Simulation summary

Crystal & Space group & Method & Mean electronic relative permittivity & Long-wavelength refractive index (mean over directions) & Birefringence (extraordinary less ordinary index) \\
\hline
LiAg$_3$I$_4$ (lithium silver iodide) & I-42m & r2SCAN+D3(BJ) & 4.145 & 2.036 & -0.002 \\